Computed values

| compound | case | theory | remark | result |
|---|---|---|---|---|
| P on the Si site near the interface of Si4O5N2 on Si(001) | 1.0 Å deep in Si, measured from interface 1 | hybrid DFT (HSE06) | one site in one model; one charge is only metastable; this method missed its lab check | defect level (+1/0) above EV of silicon 1.18 eV; defect level (+1/-1) above EV of silicon 1.14 eV |
| O vacancy near an interface of the HfO2/SiO2/Si(110) stack | Si-coordinated site (CN = 2) in a-SiO2, d = 0.8 Å from interface 1, upper Si(110) face in contact with SiO2 | DFT (r2SCAN) | one site in one model; one charge is only metastable; the same calculation in HSE06 missed its lab check | defect level (+2/+1) above EV of silicon -0.21 eV; defect level (+1/0) above EV of silicon -0.06 eV |
| an O vacancy with added N near the interface of SiO2 on Si(001) (model 3) | 1.8 Å into the amorphous SiO2 from interface 1 | DFT (r2SCAN) | one site in one model; one charge is only metastable; includes a wider rearrangement of the stack; the defect moves or rebonds away from this site; its depth differs with its charge; the same calculation in HSE06 missed its lab check | defect level (0/-1) above EV of silicon 0.78 eV |
| P on Si's site near the interface of HfO2 on Si(001) | 0.4 Å into the Si from interface 1, the upper (001) face of Si against HfO2 | DFT (r2SCAN) | one site in one model; one charge is only metastable; includes a wider rearrangement of the stack; the same calculation in HSE06 missed its lab check | defect level (+1/0) above EV of silicon 1.29 eV |
| an N vacancy near the interface of Si3N4 on Si(111) | 3.6 Å into the amorphous Si3N4 from interface 2, at a site bonded to 3 Si | TASK | one site in one model; one charge is only metastable; includes a wider rearrangement of the stack; its rebonding leaves an atom further out short of a bond; not converged with the cell's size; the same calculation in HSE06 missed its lab check | defect level (+1/-1) above EV of silicon 1.04 eV |
| interstitial H near the interfaces of the Si(001)/SiO2/ZrO2 stack | 0.7 Å into the amorphous SiO2 from interface 1, the upper (001) face of Si against SiO2, bonded to 2 Si at charge +1, bonded to 1 Zr at charge -1 | TASK | one site in one model; one charge is only metastable; its depth differs with its charge; the same calculation in HSE06 missed its lab check | defect level (+1/-1) above EV of silicon -0.26 eV |
| Si vacancy with added 3 H near the interface of Si2N2O on Si(001) | 3.5 Å deep in Si, measured from interface 1 | DFT (r2SCAN) | one site in one model; one charge is only metastable; an unsure charge correction; the same calculation in HSE06 missed its lab check | defect level (+3/+2) above EV of silicon -0.43 eV |
| O vacancy near an interface of the Hf0.5Zr0.5O2/SiO2/Si(001) stack | 3.6 Å into the amorphous Hf0.5Zr0.5O2 from interface 2, the first interface of SiO2 with Hf0.5Zr0.5O2, at a site bonded to 1 Hf + 3 Zr | DFT (r2SCAN) | one site in one model; one charge is only metastable; the glass itself may hold the carrier; the defect moves or rebonds away from this site; not converged with the cell's size; a lower structure may be missing; the same calculation in HSE06 missed its lab check | defect level (+2/0) above EV of silicon 0.82 eV |
| interstitial O atom near the interface of an Al2O3 layer on Si(001) | interface 2, lower Si (001) face/Al2O3, 1.9 Å on the Si side, 2 Si coordination for charge 0, 2 Si coordination for charge -2 | DFT (r2SCAN) | one site in one model; a metastable level in HSE06; its rebonding leaves an atom further out short of a bond; its depth differs with its charge; the same calculation in HSE06 missed its lab check | defect level (0/-1) above EV of silicon 0.76 eV |